Calculated properties

We ran HSE06 on r2SCAN geometries on the O atom (of those within 4 Å) whose 1s level changes most at an O vacancy holding one H (charge -1; with two electrons trapped on metals) in amorphous InGaZnO4 (cooled at 270 K/ps) (remark: such values missed their lab check; a learned potential made the glass; most sites may ionize in a larger cell; some sites aren't minima in HSE06; some sites include a lasting rearrangement of the glass; most sites are probably less stable than at charge +1) and found that its unsigned ¹⁷O QCC (C_Q), avg. of 26 sites is 4.20 MHz, its smallest absolute ¹⁷O NQCC (C_Q) of 26 oxygen sites is 2.19 MHz, its largest absolute ¹⁷O NQCC (C_Q) of 26 oxygen sites is 6.23 MHz, its 1σ scatter of absolute ¹⁷O C_Q values over 26 sites is 1.12 MHz, its mean magnitude of the ¹⁷O quadrupolar coupling constant C_Q over the 3 sites coordinated by 1 Ga and 2 Zn is 4.83 MHz and its mean magnitude of the ¹⁷O quadrupolar coupling constant C_Q over the 4 sites coordinated by 1 In and 2 Ga is 4.44 MHz. When the O atom (of those within 4 Å) whose 1s level changes most at an O vacancy (charge 0) in amorphous In-Ga-Zn oxide (In:Ga:Zn = 1:3:6) is calculated with r2SCAN meta-GGA (remark: such values missed their lab check; a learned potential made the glass; some sites may ionize in a larger cell; some sites include a lasting rearrangement of the glass), the mean magnitude of the ¹⁷O quadrupolar coupling constant C_Q over the 9 sites coordinated by 1 Ga and 3 Zn is 2.98 MHz, the size of the quadrupole coupling C_Q of ¹⁷O, mean over the 5 sites where it's bonded to 1 In, 1 Ga and 2 Zn is 2.61 MHz and the mean magnitude of the ¹⁷O quadrupolar coupling constant C_Q over the 3 sites coordinated by 1 In and 3 Zn is 3.39 MHz.